Relaxed structures from a DFT study of Nb on Pt's site at the 1/2⟨110⟩ 60° dislocation in Pt (Fm-3m)

They can include metastable forms and reference structures, such as a clean host or a free molecule. Learned potentials proposed many of the starting structures, and made any amorphous part.

The defect in the dipole's cell (NbPt629), relaxed in PBEsol with the first 417 atoms held:
630
Lattice="42.2779 0 -0.6929 1.1936 27.1104 0.6847 0 0 8.3149" pbc="T T T"
Pt 19.886 1.14 -0.294
Pt 40.86 10.074 -0.264
Pt 42.398 12.442 -0.335
Pt 14.929 1.365 -0.198
Pt 28.166 5.28 -0.194
Pt 23.306 5.441 -0.23
Pt 25.012 7.633 -0.173
Pt 39.349 7.726 -0.17
Pt 36.134 9.88 -0.16
Pt 41.211 3.319 -0.053
Pt 37.839 5.403 -0.083
Pt 29.799 7.508 -0.136
Pt 34.577 7.553 -0.115
Pt 31.403 9.778 -0.118
Pt 26.667 9.852 -0.117
Pt 23.578 12.271 -0.046
Pt 20.491 14.74 0.061
Pt 22.11 16.962 0.119
Pt 6.497 8.136 0.16
Pt 19.104 19.406 0.208
Pt 20.867 21.591 0.25
Pt 3.283 10.302 0.276
Pt 22.611 23.738 0.27
Pt 1.832 7.935 0.397
Pt 19.376 26.111 0.375
Pt 3.902 3.552 0.641
Pt 0.425 5.613 0.55
Pt 2.385 1.282 0.67
Pt 5.384 5.79 0.67
Pt 7.409 1.505 0.841
Pt 22.359 1.022 1.047
Pt 17.409 1.259 1.143
Pt 24.053 3.176 1.091
Pt 12.444 1.446 1.191
Pt 19.124 3.394 1.151
Pt 9.064 3.68 1.159
Pt 30.59 5.237 1.244
Pt 25.738 5.352 1.16
Pt 20.866 5.542 1.173
Pt 15.929 5.752 1.247
Pt 27.405 7.556 1.227
Pt 22.625 7.728 1.214
Pt 41.734 7.829 1.162
Pt 38.498 9.97 1.181
Pt 14.135 3.605 1.255
Pt 35.419 5.313 1.308
Pt 40.266 5.507 1.277
Pt 10.762 5.854 1.346
Pt 32.19 7.507 1.269
Pt 36.963 7.631 1.253
Pt 17.899 7.949 1.26
Pt 13.284 8.148 1.343
Pt 29.034 9.793 1.27
Pt 33.769 9.811 1.255
Pt 24.306 9.941 1.27
Pt 19.616 10.17 1.302
Pt 25.925 12.167 1.324
Pt 42.171 1.156 1.377
Pt 8.763 8.133 1.436
Pt 14.958 10.408 1.369
Pt 21.236 12.392 1.36
Pt 16.558 12.638 1.411
Pt 22.828 14.614 1.423
Pt 2.049 26.11 1.411
Pt 7.009 26.345 1.436
Pt 10.299 10.499 1.458
Pt 11.866 12.784 1.473
Pt 18.149 14.861 1.467
Pt 13.451 15.044 1.499
Pt 8.742 15.061 1.545
Pt 19.773 17.083 1.526
Pt 15.062 17.283 1.539
Pt 10.327 17.362 1.539
Pt 7.154 19.589 1.536
Pt 3.893 21.74 1.505
Pt 8.726 21.892 1.52
Pt 5.439 24.047 1.453
Pt 5.625 10.413 1.583
Pt 7.17 12.741 1.56
Pt 4.032 14.919 1.631
Pt 5.595 17.263 1.58
Pt 21.477 19.298 1.577
Pt 2.381 19.417 1.591
Pt 16.719 19.502 1.596
Pt 11.931 19.631 1.558
Pt 13.566 21.857 1.617
Pt 10.327 24.161 1.561
Pt 4.186 8.041 1.68
Pt 0.937 10.184 1.742
Pt 2.468 12.557 1.679
Pt 18.426 21.693 1.653
Pt 20.14 23.853 1.695
Pt 15.229 24.049 1.711
Pt 21.849 25.993 1.715
Pt 11.971 26.372 1.709
Pt 16.908 26.219 1.792
Pt 2.878 5.714 1.933
Pt 1.406 3.435 2.005
Pt 4.893 1.414 2.082
Pt 6.46 3.672 2.175
Pt 42.398 12.442 2.437
Pt 19.886 1.14 2.478
Pt 9.943 1.492 2.474
Pt 21.594 3.28 2.498
Pt 23.306 5.441 2.541
Pt 40.859 10.074 2.507
Pt 14.929 1.365 2.573
Pt 16.637 3.508 2.587
Pt 28.166 5.28 2.577
Pt 18.411 5.65 2.59
Pt 8.079 5.824 2.644
Pt 29.799 7.508 2.636
Pt 25.012 7.633 2.599
Pt 39.349 7.726 2.602
Pt 20.252 7.835 2.617
Pt 36.134 9.88 2.612
Pt 41.211 3.319 2.719
Pt 11.615 3.668 2.662
Pt 37.839 5.403 2.688
Pt 13.394 5.828 2.683
Pt 34.577 7.553 2.657
Pt 15.576 8.061 2.684
Pt 31.403 9.778 2.654
Pt 26.667 9.852 2.654
Pt 21.955 10.049 2.667
Pt 17.285 10.295 2.717
Pt 23.578 12.271 2.726
Pt 11.017 8.177 2.773
Pt 12.629 10.482 2.798
Pt 18.898 12.518 2.77
Pt 14.214 12.732 2.826
Pt 20.491 14.74 2.833
Pt 2.986 23.939 2.84
Pt 4.534 26.236 2.789
Pt 6.497 8.136 2.932
Pt 7.97 10.47 2.898
Pt 9.519 12.784 2.899
Pt 15.803 14.967 2.87
Pt 11.096 15.078 2.904
Pt 22.11 16.962 2.891
Pt 17.423 17.193 2.923
Pt 7.96 17.331 2.938
Pt 12.695 17.344 2.923
Pt 4.767 19.512 2.939
Pt 9.541 19.634 2.925
Pt 6.312 21.83 2.886
Pt 11.142 21.902 2.95
Pt 7.883 24.131 2.87
Pt 9.486 26.403 2.935
Pt 3.283 10.302 3.048
Pt 4.817 12.664 3.001
Pt 6.387 15.004 2.968
Pt 3.231 17.173 3.01
Pt 19.104 19.406 2.98
Pt 14.325 19.58 2.967
Pt 20.867 21.591 3.021
Pt 15.994 21.783 3.035
Pt 22.611 23.738 3.042
Pt 12.779 24.121 3.044
Pt 1.679 14.814 3.077
Pt 17.681 23.958 3.103
Pt 19.376 26.111 3.147
Pt 1.832 7.935 3.169
Pt 14.443 26.308 3.173
Pt 0.425 5.613 3.322
Pt 2.385 1.282 3.441
Pt 3.902 3.552 3.412
Pt 5.385 5.79 3.442
Pt 7.409 1.505 3.613
Pt 22.359 1.022 3.818
Pt 17.409 1.259 3.915
Pt 24.053 3.176 3.863
Pt 19.124 3.394 3.923
Pt 9.064 3.68 3.931
Pt 25.738 5.352 3.931
Pt 20.866 5.543 3.944
Pt 41.734 7.829 3.933
Pt 12.444 1.446 3.963
Pt 14.135 3.605 4.027
Pt 30.59 5.237 4.016
Pt 40.266 5.507 4.048
Pt 15.929 5.752 4.018
Pt 32.19 7.507 4.04
Pt 27.405 7.556 3.998
Pt 36.963 7.631 4.025
Pt 22.625 7.728 3.986
Pt 17.9 7.949 4.032
Pt 29.034 9.793 4.042
Pt 33.769 9.811 4.026
Pt 24.306 9.941 4.042
Pt 38.498 9.97 3.953
Pt 42.171 1.156 4.149
Pt 35.419 5.313 4.079
Pt 10.763 5.854 4.118
Pt 13.284 8.148 4.114
Pt 19.616 10.17 4.074
Pt 14.958 10.408 4.14
Pt 25.925 12.167 4.095
Pt 21.236 12.392 4.132
Pt 8.763 8.133 4.208
Pt 10.299 10.499 4.23
Pt 16.558 12.638 4.183
Pt 11.866 12.784 4.245
Pt 22.828 14.614 4.195
Pt 18.149 14.861 4.239
Pt 5.439 24.047 4.225
Pt 2.049 26.11 4.182
Pt 7.009 26.345 4.208
Pt 7.17 12.741 4.331
Pt 13.451 15.044 4.271
Pt 8.742 15.061 4.316
Pt 19.773 17.083 4.298
Pt 15.062 17.283 4.311
Pt 10.327 17.362 4.311
Pt 21.477 19.298 4.349
Pt 7.153 19.589 4.308
Pt 11.931 19.631 4.33
Pt 3.893 21.74 4.277
Pt 8.726 21.892 4.292
Pt 10.327 24.161 4.332
Pt 5.625 10.413 4.355
Pt 2.468 12.557 4.45
Pt 4.032 14.919 4.403
Pt 5.595 17.263 4.352
Pt 2.381 19.417 4.362
Pt 16.719 19.502 4.367
Pt 18.426 21.693 4.425
Pt 13.566 21.857 4.389
Pt 4.186 8.041 4.452
Pt 0.937 10.184 4.514
Pt 20.14 23.853 4.467
Pt 15.229 24.049 4.482
Pt 21.849 25.992 4.487
Pt 11.971 26.372 4.48
Pt 16.908 26.219 4.564
Pt 2.878 5.714 4.705
Pt 1.406 3.435 4.777
Pt 4.894 1.414 4.854
Pt 6.46 3.672 4.947
Pt 19.886 1.14 5.25
Pt 9.943 1.492 5.246
Pt 42.398 12.442 5.208
Pt 14.929 1.365 5.345
Pt 21.594 3.28 5.27
Pt 28.166 5.28 5.349
Pt 23.306 5.441 5.313
Pt 40.859 10.074 5.279
Pt 16.638 3.508 5.359
Pt 11.615 3.668 5.433
Pt 18.412 5.65 5.362
Pt 8.079 5.824 5.416
Pt 29.799 7.508 5.408
Pt 25.012 7.633 5.37
Pt 34.577 7.553 5.428
Pt 39.349 7.726 5.373
Pt 20.252 7.835 5.389
Pt 31.403 9.778 5.425
Pt 26.667 9.852 5.426
Pt 36.134 9.88 5.384
Pt 21.955 10.049 5.439
Pt 41.211 3.319 5.491
Pt 37.839 5.403 5.46
Pt 13.394 5.828 5.455
Pt 15.576 8.061 5.456
Pt 11.017 8.177 5.545
Pt 17.285 10.295 5.489
Pt 23.578 12.271 5.498
Pt 18.898 12.518 5.542
Pt 12.629 10.482 5.569
Pt 14.214 12.732 5.597
Pt 20.491 14.74 5.604
Pt 15.803 14.967 5.641
Pt 2.986 23.939 5.612
Pt 7.883 24.131 5.642
Pt 4.534 26.236 5.56
Pt 6.497 8.136 5.703
Pt 7.97 10.47 5.67
Pt 9.519 12.784 5.67
Pt 6.387 15.004 5.739
Pt 11.096 15.078 5.675
Pt 22.11 16.962 5.663
Pt 17.423 17.193 5.695
Pt 7.96 17.331 5.71
Pt 12.695 17.344 5.695
Pt 4.767 19.512 5.711
Pt 9.541 19.634 5.697
Pt 14.325 19.58 5.739
Pt 6.312 21.83 5.658
Pt 11.142 21.902 5.722
Pt 9.486 26.403 5.706
Pt 3.283 10.302 5.819
Pt 4.817 12.664 5.772
Pt 1.679 14.814 5.848
Pt 3.231 17.173 5.782
Pt 19.104 19.406 5.751
Pt 20.867 21.591 5.793
Pt 15.994 21.783 5.807
Pt 22.61 23.738 5.813
Pt 12.779 24.121 5.815
Pt 1.832 7.935 5.94
Pt 17.68 23.958 5.875
Pt 19.376 26.111 5.919
Pt 14.443 26.308 5.944
Pt 0.425 5.613 6.093
Pt 2.385 1.282 6.213
Pt 3.902 3.552 6.184
Pt 5.385 5.79 6.213
Pt 7.409 1.505 6.384
Pt 22.359 1.022 6.59
Pt 24.053 3.176 6.634
Pt 17.409 1.259 6.687
Pt 12.444 1.446 6.735
Pt 19.124 3.394 6.695
Pt 9.064 3.68 6.702
Pt 25.738 5.352 6.703
Pt 20.866 5.543 6.716
Pt 41.734 7.829 6.705
Pt 38.498 9.97 6.725
Pt 14.135 3.605 6.798
Pt 30.59 5.237 6.788
Pt 40.266 5.507 6.82
Pt 15.929 5.752 6.79
Pt 32.19 7.507 6.812
Pt 27.405 7.556 6.77
Pt 36.963 7.631 6.797
Pt 22.625 7.728 6.758
Pt 17.9 7.949 6.803
Pt 29.034 9.793 6.814
Pt 33.769 9.811 6.798
Pt 24.306 9.941 6.814
Pt 19.616 10.17 6.846
Pt 42.171 1.156 6.921
Pt 35.419 5.313 6.851
Pt 10.762 5.854 6.889
Pt 13.284 8.148 6.886
Pt 14.958 10.408 6.912
Pt 25.925 12.167 6.867
Pt 21.236 12.392 6.904
Pt 8.763 8.133 6.98
Pt 10.299 10.499 7.002
Pt 16.558 12.638 6.954
Pt 11.866 12.784 7.017
Pt 22.828 14.614 6.966
Pt 18.149 14.861 7.011
Pt 13.451 15.044 7.042
Pt 3.893 21.74 7.048
Pt 5.439 24.047 6.996
Pt 2.049 26.11 6.954
Pt 7.009 26.345 6.979
Pt 5.625 10.413 7.126
Pt 7.17 12.741 7.103
Pt 8.742 15.061 7.088
Pt 19.773 17.083 7.07
Pt 5.595 17.263 7.123
Pt 15.062 17.283 7.083
Pt 10.327 17.362 7.083
Pt 21.477 19.298 7.12
Pt 2.381 19.417 7.134
Pt 16.719 19.502 7.139
Pt 7.153 19.589 7.08
Pt 11.931 19.631 7.101
Pt 8.726 21.892 7.063
Pt 10.327 24.161 7.104
Pt 4.186 8.041 7.224
Pt 2.468 12.557 7.222
Pt 4.032 14.919 7.174
Pt 18.426 21.693 7.196
Pt 13.566 21.857 7.16
Pt 20.14 23.853 7.239
Pt 0.937 10.184 7.286
Pt 15.229 24.049 7.254
Pt 21.849 25.992 7.259
Pt 16.908 26.219 7.336
Pt 11.971 26.372 7.252
Pt 1.406 3.435 7.549
Pt 2.878 5.714 7.477
Pt 4.893 1.414 7.625
Pt 6.46 3.672 7.718
Pt 9.943 1.492 8.018
Pt 21.594 3.28 8.042
Pt 16.637 3.508 8.131
Pt 18.411 5.65 8.134
Pt 11.615 3.668 8.205
Pt 8.079 5.824 8.187
Pt 13.393 5.828 8.227
Pt 20.252 7.835 8.16
Pt 15.576 8.061 8.227
Pt 21.955 10.049 8.211
Pt 11.017 8.177 8.317
Pt 17.285 10.295 8.261
Pt 12.629 10.482 8.341
Pt 18.898 12.518 8.314
Pt 4.533 26.236 8.332
Pt 7.97 10.47 8.442
Pt 14.214 12.732 8.369
Pt 9.519 12.784 8.442
Pt 15.803 14.967 8.413
Pt 11.096 15.078 8.447
Pt 6.312 21.83 8.429
Pt 2.986 23.939 8.384
Pt 7.883 24.131 8.414
Pt 4.817 12.664 8.544
Pt 6.387 15.004 8.511
Pt 17.423 17.193 8.467
Pt 7.96 17.331 8.482
Pt 12.695 17.344 8.467
Pt 4.767 19.512 8.483
Pt 9.541 19.634 8.468
Pt 14.325 19.58 8.511
Pt 11.142 21.902 8.493
Pt 9.485 26.403 8.478
Pt 1.679 14.814 8.62
Pt 3.231 17.173 8.554
Pt 15.994 21.783 8.578
Pt 17.68 23.958 8.647
Pt 12.779 24.121 8.587
Pt 14.443 26.308 8.716
Pt 24.827 0.91 -0.363
Pt 29.753 0.778 -0.316
Pt 26.499 3.085 -0.289
Pt 39.262 14.583 -0.252
Pt 31.398 2.993 -0.175
Pt 37.697 12.223 -0.208
Pt 34.725 0.809 -0.071
Pt 33.006 5.253 -0.105
Pt 28.277 12.09 -0.076
Pt 32.987 12.082 -0.122
Pt 34.561 14.405 -0.133
Pt 36.104 16.731 -0.146
Pt 39.685 1.02 0.012
Pt 36.298 3.097 -0.041
Pt 29.861 14.346 -0.046
Pt 25.169 14.496 0.012
Pt 31.437 16.633 -0.023
Pt 32.963 19.031 0.024
Pt 26.77 16.728 0.061
Pt 28.442 18.989 0.102
Pt 31.046 21.268 0.108
Pt 23.829 19.184 0.167
Pt 25.811 21.384 0.183
Pt 27.613 23.522 0.188
Pt 32.677 23.455 0.216
Pt 29.299 25.683 0.246
Pt 24.328 25.873 0.282
Pt 36.141 21.357 0.409
Pt 34.296 25.679 0.446
Pt 37.748 23.571 0.675
Pt 39.327 25.839 0.728
Pt 41.283 21.53 0.844
Pt 42.786 23.819 0.776
Pt 27.286 0.822 1.025
Pt 39.903 19.209 1.026
Pt 28.942 3.027 1.133
Pt 40.05 12.328 1.117
Pt 41.609 14.701 1.065
Pt 32.226 0.77 1.179
Pt 35.342 12.134 1.226
Pt 36.913 14.471 1.201
Pt 38.451 16.828 1.161
Pt 33.849 3.016 1.293
Pt 30.633 12.059 1.291
Pt 32.213 14.354 1.301
Pt 33.767 16.661 1.311
Pt 35.252 19.004 1.311
Pt 37.202 0.9 1.384
Pt 38.75 3.2 1.351
Pt 27.514 14.403 1.371
Pt 29.101 16.65 1.407
Pt 24.442 16.839 1.48
Pt 30.705 18.947 1.456
Pt 26.151 19.076 1.522
Pt 28.332 21.304 1.537
Pt 33.577 21.297 1.519
Pt 23.314 21.483 1.604
Pt 30.134 23.461 1.56
Pt 25.097 23.623 1.612
Pt 26.81 25.76 1.636
Pt 0.87 17.071 1.686
Pt 31.773 25.678 1.695
Pt 35.198 23.514 1.816
Pt 36.819 25.731 2.026
Pt 41.832 25.975 2.121
Pt 38.807 21.43 2.168
Pt 40.303 23.692 2.159
Pt 42.277 19.316 2.332
Pt 24.825 0.91 2.409
Pt 29.736 0.806 2.457
Pt 26.499 3.085 2.484
Pt 39.262 14.581 2.521
Pt 40.796 16.958 2.458
Pt 37.563 19.089 2.545
Pt 31.4 2.998 2.598
Pt 37.697 12.218 2.565
Pt 34.564 14.385 2.643
Pt 36.106 16.725 2.63
Pt 34.722 0.806 2.699
Pt 36.298 3.095 2.728
Pt 33.007 5.253 2.666
Pt 28.278 12.092 2.695
Pt 32.987 12.078 2.651
Pt 29.864 14.35 2.725
Pt 31.436 16.632 2.749
Pt 39.686 1.024 2.78
Pt 25.169 14.497 2.784
Pt 26.77 16.728 2.833
Pt 32.973 18.994 2.8
Pt 28.439 18.986 2.875
Pt 23.828 19.184 2.939
Pt 30.973 21.275 2.895
Pt 1.464 21.639 2.91
Pt 25.783 21.381 2.958
Pt 27.604 23.519 2.963
Pt 32.658 23.476 3.009
Pt 29.293 25.682 3.021
Pt 24.327 25.872 3.055
Pt 36.239 21.379 3.196
Pt 34.289 25.683 3.216
Pt 37.804 23.585 3.448
Pt 42.798 23.823 3.549
Pt 39.344 25.849 3.498
Pt 41.312 21.531 3.614
Pt 27.286 0.824 3.799
Pt 41.609 14.701 3.837
Pt 39.905 19.211 3.798
Pt 32.234 0.773 3.948
Pt 28.944 3.027 3.911
Pt 40.049 12.328 3.89
Pt 38.452 16.834 3.933
Pt 35.342 12.133 4.002
Pt 36.914 14.472 3.97
Pt 33.852 3.018 4.065
Pt 38.753 3.203 4.122
Pt 30.633 12.061 4.063
Pt 27.514 14.403 4.143
Pt 32.214 14.357 4.074
Pt 33.768 16.672 4.083
Pt 35.257 19.028 4.072
Pt 37.215 0.909 4.156
Pt 29.101 16.651 4.18
Pt 30.706 18.951 4.221
Pt 24.442 16.839 4.252
Pt 26.151 19.077 4.295
Pt 28.361 21.308 4.305
Pt 30.154 23.457 4.346
Pt 33.693 21.335 4.354
Pt 23.322 21.484 4.381
Pt 25.102 23.624 4.387
Pt 26.812 25.761 4.408
Pt 0.871 17.071 4.458
Pt 31.776 25.687 4.451
Pt 35.258 23.551 4.566
Pt 36.849 25.748 4.797
Pt 38.834 21.43 4.942
Pt 40.313 23.695 4.932
Pt 41.837 25.977 4.894
Pt 42.275 19.32 5.107
Pt 29.756 0.779 5.232
Pt 24.827 0.91 5.181
Pt 40.797 16.96 5.229
Pt 26.499 3.085 5.256
Pt 37.697 12.223 5.338
Pt 39.262 14.584 5.292
Pt 37.557 19.108 5.32
Pt 31.401 2.994 5.369
Pt 33.006 5.253 5.438
Pt 32.987 12.082 5.423
Pt 34.562 14.406 5.412
Pt 36.107 16.738 5.397
Pt 34.738 0.816 5.472
Pt 36.302 3.1 5.5
Pt 28.277 12.092 5.467
Pt 29.863 14.349 5.496
Pt 31.436 16.639 5.52
Pt 39.691 1.024 5.552
Pt 25.169 14.497 5.556
Pt 26.77 16.728 5.605
Pt 28.441 18.99 5.642
Pt 32.971 19.038 5.566
Pt 23.83 19.185 5.711
Pt 31.139 21.274 5.671
Pt 25.829 21.386 5.729
Pt 1.467 21.638 5.686
Pt 27.624 23.523 5.732
Pt 32.721 23.468 5.791
Pt 29.304 25.684 5.791
Pt 24.328 25.872 5.826
Pt 36.179 21.387 5.968
Pt 34.316 25.699 5.986
Pt 37.778 23.579 6.223
Pt 42.791 23.819 6.323
Pt 39.34 25.847 6.273
Pt 41.289 21.531 6.393
Pt 27.29 0.824 6.569
Pt 41.609 14.702 6.608
Pt 39.899 19.213 6.572
Pt 32.239 0.769 6.723
Pt 28.947 3.022 6.679
Pt 40.05 12.328 6.661
Pt 36.911 14.482 6.742
Pt 38.451 16.835 6.7
Pt 33.852 3.019 6.837
Pt 30.634 12.061 6.834
Pt 35.341 12.141 6.771
Pt 32.213 14.361 6.844
Pt 37.223 0.918 6.928
Pt 38.755 3.204 6.895
Pt 27.514 14.403 6.914
Pt 33.766 16.69 6.852
Pt 35.253 19.054 6.855
Pt 29.102 16.651 6.951
Pt 24.442 16.839 7.023
Pt 30.7 18.948 6.99
Pt 26.153 19.075 7.066
Pt 28.397 21.308 7.075
Nb 33.623 21.295 7.1
Pt 23.329 21.485 7.148
Pt 30.146 23.458 7.104
Pt 0.871 17.072 7.23
Pt 25.106 23.624 7.156
Pt 31.795 25.659 7.229
Pt 26.815 25.762 7.178
Pt 35.183 23.501 7.343
Pt 36.842 25.753 7.573
Pt 38.769 21.428 7.712
Pt 40.286 23.688 7.704
Pt 41.829 25.973 7.666
Pt 42.274 19.319 7.878
Pt 40.796 16.959 8
Pt 37.559 19.08 8.094
Pt 1.459 21.638 8.456
